Crystal, Case, Method, Remark, Dissociation energy at 0 K [eV]
gas-phase dissociation Sb(NHMe)3 → Sb(NHMe)2 + NHMe, -, ωB97M-V//ωB97X-D3(BJ), not checked against measurements, 2.60
gas-phase dissociation Nb(O)HEt2 → Nb(O)Et2 + H, -, B2GP-PLYP-D3(BJ)//ωB97X-D3(BJ), not checked against measurements, 3.02
gas-phase dissociation SeMePh → SePh + CH3, -, CCSD(T)//ωB97X-D3(BJ), not checked against measurements, 2.52
the gas-phase dissociation Sc(NH2)(NEtMe)2 → Sc(NEtMe)2 + NH2, -, PBE0-D3(BJ)//ωB97X-D3(BJ), not checked against measurements, 4.17
gas-phase dissociation Ni(Me-amd)2 → Ni(Me-amd) + Me-amd, "Me-amd: N,N'-dimethylacetamidinato", ωB97M-V//ωB97X-D3(BJ), not checked against measurements, 3.60
the gas-phase dissociation IrCp(vtms) → IrCp + SiMe3(vinyl), vtms: vinyltrimethylsilane, PBE0-D3(BJ)//ωB97X-D3(BJ), not checked against measurements, 3.55
gas-phase dissociation VCp(OH) → V(OH) + Cp, -, CCSD(T)//ωB97X-D3(BJ), not checked against measurements, 4.91